First-principles data

Task: estimate the PBE+D3(BJ) result for ordered W₀.₂₅Mo₀.₇₅S₂ (space group Pmm2) (+3.6% shear strain between [100] and [010]).
Answer: mean distance to the closest neighbouring atom 2.399 Å, shortest bond length from W to its first coordination sphere 2.399 Å and longest W–neighbour distance in the first coordination sphere 2.407 Å

Q: What does PBEsol give for Nb₂TaC₃ (space group P-3m1) (on the lattice of TaNb2N3)?
A: The mean distance to the closest neighbouring atom is 2.185 Å and the average distance from the C site to its 6 nearest neighbors is 2.190 Å.

Task: estimate the r2SCAN result for Mo4IrPt2Ag (space group Pmm2) (+1.5% biaxial strain in the (001) plane, other dimensions held).
Answer: mean distance to the closest neighbouring atom 2.774 Å, shortest bond length from Ir to its first coordination sphere 2.755 Å and longest Ir–neighbour distance in the first coordination sphere 2.803 Å

Task: estimate the PBE result for a two-dimensional crystal of ordered NbS₁.₅Se₀.₅ (on the lattice of Mo2S3Se).
Answer: mean distance to the closest neighbouring atom 2.468 Å, separation of the outermost nuclei along the surface normal 3.412 Å and average distance from the Nb site to its 6 nearest neighbors 2.483 Å

Q: What does PBEsol give for Cu2AsCl (space group P3m1) (+2% biaxial strain in the (0001) plane, other dimensions held)?
A: The mean distance to the closest neighbouring atom is 2.378 Å, the shortest bond length from Cl to its first coordination sphere is 2.270 Å and the longest Cl–neighbour distance in the first coordination sphere is 2.500 Å.

Task: estimate the PBE result for Al₃Ag₂Co₂ (space group Cm) (+2% uniaxial strain along [001], other dimensions held).
Answer: mean distance to the closest neighbouring atom 2.501 Å, shortest bond length from Ag to its first coordination sphere 2.611 Å and longest Ag–neighbour distance in the first coordination sphere 3.299 Å

Q: What does PBEsol give for a two-dimensional crystal of ordered In₀.₇₅Ga₀.₂₅S (-1% biaxial strain in its plane)?
A: The mean distance to the closest neighbouring atom is 2.438 Å, the separation of the outermost nuclei along the surface normal is 5.189 Å and the longest Ga–neighbour distance in the first coordination sphere is 2.627 Å.

Task: estimate the r2SCAN result for a two-dimensional crystal of vanadium(III) oxide bromide (on the lattice of TiOBr).
Answer: mean distance to the closest neighbouring atom 2.212 Å, separation of the outermost nuclei along the surface normal 5.380 Å and average distance from the V site to its 4 nearest neighbors 2.066 Å

Q: What does PBEsol give for a two-dimensional crystal of WNbTe₄?
A: The mean distance to the closest neighbouring atom is 2.724 Å, the separation of the outermost nuclei along the surface normal is 3.830 Å, the unit-cell edge length a is 3.526 Å, the lattice constant b is 6.113 Å and the average distance from the Te site to its 3 nearest neighbors is 2.748 Å.

Q: What does PBEsol give for AlSi2O6 (space group C222) (-3% biaxial strain in the (001) plane, other dimensions held)?
A: The mean distance to the closest neighbouring atom is 1.608 Å, the shortest bond length from O to its first coordination sphere is 1.592 Å and the longest O–neighbour distance in the first coordination sphere is 1.710 Å.

Task: estimate the rev-vdW-DF2 result for SnZrSe₄ (space group P2/m) (on the lattice of TiSnSe4).
Answer: mean distance to the closest neighbouring atom 2.685 Å and average distance from the Zr site to its 6 nearest neighbors 2.685 Å

Q: What does PBEsol give for a sheet of GeSe?
A: The mean distance to the closest neighbouring atom is 2.511 Å, the separation of the outermost nuclei along the surface normal is 2.656 Å, the unit-cell edge length a is 3.934 Å, the lattice constant b is 4.066 Å and the average distance from the Ge site to its 5 nearest neighbors is 2.773 Å.

Q: What does PBEsol give for NbWO4 (space group Cmmm) (+3.6% biaxial strain in the (001) plane, other dimensions held)?
A: The mean distance to the closest neighbouring atom is 2.049 Å, the shortest bond length from W to its first coordination sphere is 2.019 Å and the longest W–neighbour distance in the first coordination sphere is 2.062 Å.

Q: What does r2SCAN give for TiZr₂Pb₃O₉ (space group Pm) (+1.6% biaxial strain in the (010) plane, other dimensions held)?
A: The mean distance to the closest neighbouring atom is 2.056 Å, the shortest bond length from Zr to its first coordination sphere is 1.993 Å and the longest Zr–neighbour distance in the first coordination sphere is 2.333 Å.

Q: What does PBEsol give for AgAu (space group Pmmn) (on the lattice of AuCu)?
A: The mean distance to the closest neighbouring atom is 2.673 Å and the average distance from the Ag site to its 12 nearest neighbors is 2.726 Å.

Task: estimate the PBEsol result for Hf2ZrTiN4 (space group P2/m) (+2% biaxial strain in the (100) plane, other dimensions held).
Answer: mean distance to the closest neighbouring atom 2.242 Å, shortest bond length from Zr to its first coordination sphere 2.282 Å and longest Zr–neighbour distance in the first coordination sphere 2.282 Å